formula & system & functional & remark & result \\
\hline
hydroxylated m-ZrO2(-111) with 4.5 bridging OH/nm² & reaction [C4H10O3P]H* + MoCl5 → [C4H10O3P]MoCl4* + HCl at a full inhibitor layer of butylphosphonic acid (bound by BuPO3H2 + OH* → PC4H10O3* + H2O; 4.5 per nm²), less one molecule per cell,, surface cell area 1.33 nm², p = 10 Pa & transition-state theory on HSE06-D3(BJ)//r2SCAN+rVV10 & not checked against measurements; a chelated product may be lower; an unconfirmed saddle; the reference layer relaxed to a lower form; the separated products may be too high; with estimated vibrations & common logarithm of the net per-site reaction rate in s⁻¹ at 250 °C, competition from other reactions ignored -2.3; common logarithm of the net per-site reaction rate in s⁻¹ at 400 °C, competition from other reactions ignored -2.0; common logarithm of the net per-site reaction rate in s⁻¹ at 550 °C, competition from other reactions ignored -1.7 \\
clean TiN(100) surface & reaction [C2H5O]* + Ru(tmm)(CO)3 → [C2H5O]Ru(tmm)(CO)2* + CO (Ru(tmm)(CO)3 = tricarbonyl(trimethylenemethane)ruthenium) at a full inhibitor layer of ethanol (bound by EtOH → C2H5O* + ½ H2; 6.7 per nm²), less one molecule per cell,, surface cell area 1.78 nm², p = 10 Pa & transition-state theory on rev-vdW-DF2//r2SCAN+rVV10 & not checked against measurements; from a constrained structure, not a true saddle; the final products' energy is unknown; with estimated vibrations & common logarithm of the net per-site reaction rate in s⁻¹ at 150 °C, competition from other reactions ignored -44.3; common logarithm of the net per-site reaction rate in s⁻¹ at 250 °C, competition from other reactions ignored -36.3; common logarithm of the net per-site reaction rate in s⁻¹ at 350 °C, competition from other reactions ignored -30.8 \\
amorphous TiO2 surface bearing 4.1 OH groups per nm² & reaction O-[C5H13O2Si]* + Hf(NMe2)4 → O-Hf(NMe2)3* + [C5H13O2Si]NMe2 (Hf(NMe2)4 = tetrakis(dimethylamido)hafnium) at a full inhibitor layer of trimethoxy(propyl)silane (bound by Si(nPr)(OMe)3 + H* → SiC5H13O2* + CH4O; 2.0 per nm²), surface cell area 1.46 nm², p = 10 Pa & transition-state theory on rev-vdW-DF2//r2SCAN+rVV10 & not checked against measurements; from a constrained structure, not a true saddle; one patch of a glass that a learned potential made; the separated products may be too high; with estimated vibrations & common logarithm of the net per-site reaction rate in s⁻¹ at 150 °C, competition from other reactions ignored -9.8; common logarithm of the net per-site reaction rate in s⁻¹ at 250 °C, competition from other reactions ignored -9.1; common logarithm of the net per-site reaction rate in s⁻¹ at 350 °C, competition from other reactions ignored -8.6 \\
clean W(110) & reaction Mo(C6H6)2 → C12H11Mo* + H* (by C-H scission) at a full inhibitor layer of bis(dimethylamino)dimethylsilane (bound by SiMe2(NMe2)2 → SiC4H12N* + C2H6N*; 1.3 per nm²), less one molecule per cell,, surface cell area 1.48 nm², p = 10 Pa & transition-state theory on rev-vdW-DF2//r2SCAN+rVV10 & not checked against measurements; a structure isn't fully relaxed; assumes that the H is carried off; with estimated vibrations & common logarithm of the net per-site reaction rate in s⁻¹ at 150 °C, competition from other reactions ignored 4.2; common logarithm of the net per-site reaction rate in s⁻¹ at 250 °C, competition from other reactions ignored 4.2; common logarithm of the net per-site reaction rate in s⁻¹ at 350 °C, competition from other reactions ignored 4.1 \\
amorphous Ta2O5 surface bearing 4.7 OH groups per nm² & reaction O-H* + Ru(tmm)(CO)3 → O-Ru(CO)3(tmm·H)* (Ru(tmm)(CO)3 = tricarbonyl(trimethylenemethane)ruthenium), surface cell area 1.27 nm², p = 10 Pa & transition-state theory on r2SCAN+rVV10 & this method missed its lab check on sticking probabilities; a lower path may exist; one patch of a glass that a learned potential made; the product can fall back, so it assumes a further step that takes 1 s; the slab has a lower form & common logarithm of the net per-site reaction rate in s⁻¹ at 150 °C, competition from other reactions ignored -4.5; common logarithm of the net per-site reaction rate in s⁻¹ at 250 °C, competition from other reactions ignored -6.3; common logarithm of the net per-site reaction rate in s⁻¹ at 350 °C, competition from other reactions ignored -7.6; common logarithm of the net per-site reaction rate in s⁻¹ at 450 °C, competition from other reactions ignored -8.5 \\
clean NiAl(110) surface & reaction Hf(NMe2)4 → C8H23HfN4* + H* (by C-H scission; Hf(NMe2)4 = tetrakis(dimethylamido)hafnium), surface cell area 0.92 nm², p = 10 Pa & transition-state theory on rev-vdW-DF2//r2SCAN+rVV10 & this method missed its lab check on sticking probabilities; assumes that the H is carried off; crowded by its periodic images; with estimated vibrations & common logarithm of the net per-site reaction rate in s⁻¹ at 150 °C, competition from other reactions ignored 2.8; common logarithm of the net per-site reaction rate in s⁻¹ at 250 °C, competition from other reactions ignored 3.9; common logarithm of the net per-site reaction rate in s⁻¹ at 350 °C, competition from other reactions ignored 2.8; common logarithm of the net per-site reaction rate in s⁻¹ at 450 °C, competition from other reactions ignored 1.6 \\
clean Cu(111) & reaction [C2F3O2]* + HfCp(NMe2)3 → NMe2* + [C2F3O2]Hf(C5H5)(NMe2)2* (HfCp(NMe2)3 = (cyclopentadienyl)tris(dimethylamido)hafnium) at a full inhibitor layer of CF3COOH (bound by CF3COOH → C2O2F3* + ½ H2; 6.1 per nm²), surface cell area 1.48 nm², p = 10 Pa & transition-state theory on r2SCAN+rVV10 & not checked against measurements; a surface atom is drawn up, over an unknown barrier; an unconfirmed saddle; its electronic state is in doubt; the adsorbed precursor is ionized, so this holds only at about one per cell; the product can fall back, so it assumes a further step that takes 1 s; with estimated vibrations & common logarithm of the net per-site reaction rate in s⁻¹ at 150 °C, competition from other reactions ignored -24.1; common logarithm of the net per-site reaction rate in s⁻¹ at 250 °C, competition from other reactions ignored -22.5; common logarithm of the net per-site reaction rate in s⁻¹ at 350 °C, competition from other reactions ignored -21.3 \\
amorphous Al2O3 surface bearing 7.2 OH groups per nm² & reaction MoCl5 → MoCl4* + Cl* at a full inhibitor layer of butylphosphonic acid (bound by BuPO3H2 + OH* → PC4H10O3* + H2O; 5.4 per nm²), less one molecule per cell,, surface cell area 1.11 nm², p = 10 Pa & transition-state theory on rev-vdW-DF2//r2SCAN+rVV10 & not checked against measurements; a surface atom is drawn up, over an unknown barrier; an unconfirmed saddle; one patch of a glass that a learned potential made; the product can fall back, so it assumes a further step that takes 1 s; the reference layer relaxed to a lower form; the slab has a lower form; with estimated vibrations & common logarithm of the net per-site reaction rate in s⁻¹ at 250 °C, competition from other reactions ignored -12.0; common logarithm of the net per-site reaction rate in s⁻¹ at 400 °C, competition from other reactions ignored -9.9; common logarithm of the net per-site reaction rate in s⁻¹ at 550 °C, competition from other reactions ignored -9.9 \\
amorphous SiO2 surface bearing 4.1 OH groups per nm² & reaction [C4H10O2Si]H* + HfCl4 → [C4H10O2Si]HfCl3* + HCl at a full inhibitor layer of butyltrihydroxysilane (bound by Si(nBu)(OH)3 + H* → SiC4H11O2* + H2O; 2.8 per nm²), surface cell area 1.45 nm², p = 10 Pa & transition-state theory on optB88-vdW//r2SCAN+rVV10 & not checked against measurements; one patch of a glass that a learned potential made; the slab has a lower form; with estimated vibrations & common logarithm of the net per-site reaction rate in s⁻¹ at 150 °C, competition from other reactions ignored 4.0; common logarithm of the net per-site reaction rate in s⁻¹ at 250 °C, competition from other reactions ignored 4.1; common logarithm of the net per-site reaction rate in s⁻¹ at 350 °C, competition from other reactions ignored 4.1 \\
amorphous HfO2 with 6.7 OH per nm² & reaction O-H* + Hf(NMe2)4 → O-Hf(NMe2)3* + HNMe2 (Hf(NMe2)4 = tetrakis(dimethylamido)hafnium) at a full inhibitor layer of butylphosphonic acid (bound by BuPO3H2 + OH* → PC4H10O3* + H2O; 3.3 per nm²), 1.19 nm² cell, gas at 10 Pa & transition-state theory on HSE06-D3(BJ)//r2SCAN+rVV10 & not checked against measurements; from a constrained structure, not a true saddle; one patch of a glass that a learned potential made; with estimated vibrations & common logarithm of the net per-site reaction rate in s⁻¹ at 150 °C, competition from other reactions ignored -27.0; common logarithm of the net per-site reaction rate in s⁻¹ at 250 °C, competition from other reactions ignored -23.3; common logarithm of the net per-site reaction rate in s⁻¹ at 350 °C, competition from other reactions ignored -20.7 \\
a-Si3N4 slab terminated by NH2 (4.3 nm⁻²) and NH (4.3 nm⁻²) & reaction [C5H7O2]* + Mo(NMe2)4 → NMe2* + [C5H7O2]Mo(NMe2)3 (Mo(NMe2)4 = tetrakis(dimethylamido)molybdenum) at a full inhibitor layer of acetylacetone (enol) (bound by Hacac + NH2* → C5H7O2* + NH3; 3.4 per nm²), less one molecule per cell,, surface cell area 1.16 nm², p = 10 Pa & transition-state theory on r2SCAN+rVV10 & not checked against measurements; from a constrained structure, not a true saddle; its edge-sharing tetrahedra may be unusually reactive; one patch of a glass that a learned potential made; the final products' energy is unknown; the slab has a lower form; with estimated vibrations & common logarithm of the net per-site reaction rate in s⁻¹ at 150 °C, competition from other reactions ignored -39.9; common logarithm of the net per-site reaction rate in s⁻¹ at 250 °C, competition from other reactions ignored -32.8; common logarithm of the net per-site reaction rate in s⁻¹ at 350 °C, competition from other reactions ignored -28.0 \\
Si(100)-(2×1):Cl with one Cl per dimer atom & reaction Cl* + aniline → NHPh* + HCl, surface cell area 1.18 nm², p = 10 Pa & transition-state theory on r2SCAN+rVV10 & this method missed its lab check on sticking probabilities; the saddle may be that of another motion & common logarithm of the net per-site reaction rate in s⁻¹ at 150 °C, competition from other reactions ignored -6.5; common logarithm of the net per-site reaction rate in s⁻¹ at 250 °C, competition from other reactions ignored -5.5; common logarithm of the net per-site reaction rate in s⁻¹ at 350 °C, competition from other reactions ignored -4.8; common logarithm of the net per-site reaction rate in s⁻¹ at 450 °C, competition from other reactions ignored -4.3 \\